Computed values

an O vacancy with added N near the interface of amorphous SiO2 on amorphous InGaZnO4, 0.7 Å into the amorphous InGaZnO4 from interface 2 / HSE06 (remark: one site in one model; a lower structure may be missing; not checked against measurements) / energy change on passivation, atoms exchanged with N2 molecules, Fermi level at midgap of amorphous InGaZnO4 (negative if exothermic) 2.95 eV / passivation energy relative to NH3 less 3/2 H2, E_F at midgap of amorphous InGaZnO4 (negative if exothermic) 4.06 eV
V_O + N near the interface of a-HfO2 on a-In3GaZn2O8, 0.5 Å from interface 2 on the amorphous In3GaZn2O8 side / HSE06 (remark: one site in one model; the defect moves or rebonds away from this site; a lower structure may be missing; includes a wider rearrangement of the stack; not checked against measurements) / energy change on passivation, atoms exchanged with N2 molecules, Fermi level at midgap of amorphous In3GaZn2O8 (negative if exothermic) 3.33 eV / passivation energy relative to NH3 less 3/2 H2, E_F at midgap of amorphous In3GaZn2O8 (negative if exothermic) 4.44 eV